Within r2SCAN+U+rVV10, K2HgMnCl6 [P-1, triclinic] is found to have a magnetic moment of 0.0 μB/atom.
Within DFT (r2SCAN), Gd2GeO5 [C2/c] is found to have a magnetic moment of 0.0 μB/atom.
NiRu2Ir3 [C2/m] was studied in DFT (r2SCAN), where its magnetic moment equals 0.0 μB/atom.
KCdPuBr6 [P-31c, trigonal] was studied in r2SCAN+rVV10, where its magnetic moment equals 0.6 μB/atom.
NiFeN [P4/mmm, tetragonal] was studied in DFT (r2SCAN), where its magnetic moment equals 1.0 μB/atom.
Eu3InP3 [Pnma, orthorhombic] was studied in r2SCAN+rVV10, where its magnetic moment equals 3.0 μB/atom.
Rb6RuF12 [R-3, rhombohedral] was studied in DFT (r2SCAN), where its magnetic moment equals 0.2 μB/atom.
Within DFT (r2SCAN), Al2VS4 [C2/m] is found to have a magnetic moment of 0.0 μB/atom.
Within r2SCAN+U, Pu2Br2Cl3 [C2/m, monoclinic] is found to have a magnetic moment of 1.6 μB/atom.
Within DFT (r2SCAN), Ba2Ca3Ga2 [C2/m, monoclinic] is found to have a magnetic moment of 0.0 μB/atom.
Within r2SCAN+rVV10, CuN2F2 [C2/m, monoclinic] is found to have a magnetic moment of 0.0 μB/atom.
Ca2Ni7ZnAs3 [I-4m2, tetragonal] was studied in DFT (r2SCAN), where its magnetic moment equals 0.0 μB/atom.